First-principles data

Within transition-state theory on HSE06-D3(BJ)//r²SCAN+rVV10 (no better than guessing on published processes), the initial uptake of dicarbonyl(methylcyclopentadienyl)(nitrosyl)molybdenum with no inhibitor on amorphous MoO3 with 4.1 OH per nm² (a model of molybdenum's native oxide) versus amorphous SiO2 with 4.1 OH per nm² (precursor at 10 Pa) (remark: r2SCAN+rVV10 missed its lab check on sticking probabilities; first steps on ideal surfaces, not a film's selectivity; one patch of a glass that a learned potential made; the slab has a lower form; this approach missed its lab check on selectivity; uptake on oxidised Mo is rough) is found to have a log10 of the uptake rate on oxidised Mo over that on SiO2 (150 °C) of 8.1, a log10 of the uptake rate on oxidised Mo over that on SiO2 (250 °C) of 6.2 and a log10 of the uptake rate on oxidised Mo over that on SiO2 (350 °C) of 5.0.